Computed values

formula	symmetry	method	bulk modulus [GPa]
ThLi$_{2}$N$_{2}$	P$\bar{3}$m1	r2SCAN	120